DFT results

When trigonal BeCdHgSe3 (No. 156) is calculated with DFT (r2SCAN), the harmonic average of the effective mass of holes over crystal directions is 0.222 m₀.
When Zn2PCl2 (C2/m) is calculated with DFT (PBEsol), the harmonic average of the effective mass of holes over crystal directions is 0.648 m₀, the arithmetic mean of the Voigt and Reuss shear moduli is 17.88 GPa, the isotropic Young's modulus in the Voigt–Reuss–Hill (VRH) scheme is 47.64 GPa, the Poisson's ratio (Voigt–Reuss–Hill average) is 0.332 and the longitudinal wave velocity of the polycrystalline aggregate is 4.329 km s⁻¹.
When tetragonal Ca3SbIBr2 (No. 123) is calculated with DFT-LDA, the harmonic average of the effective mass of holes over crystal directions is 0.290 m₀.
We ran DFT (PBEsol) on trigonal CaPbSO6 (No. 149) (remark: doubtful) and found that its harmonic average of the effective mass of holes over crystal directions is 4.408 m₀.
We ran DFT (r2SCAN) on RbAgAu2Se2 (C2/m) and found that its harmonic average of the effective mass of holes over crystal directions is 0.470 m₀.
When hexagonal Ca3BPO3 (No. 194) is calculated with mTASK (remark: doubtful), the harmonic average of the effective mass of holes over crystal directions is 1.625 m₀.
When rhombohedral Ga6ScAlO12 (No. 148) is calculated with DFT (PBEsol), the harmonic average of the effective mass of holes over crystal directions is 2.278 m₀, the arithmetic mean of the Voigt and Reuss shear moduli is 73.92 GPa, the isotropic Young's modulus in the Voigt–Reuss–Hill (VRH) scheme is 197.8 GPa, the elastic stiffness c11 is 301.3 GPa, the elastic stiffness c12 is 147.2 GPa and the elastic stiffness c13 is 162.1 GPa.
When Mg2Pb3S3Se2 (R-3m) is calculated with optB88-vdW, the harmonic average of the effective mass of holes over crystal directions is 0.252 m₀.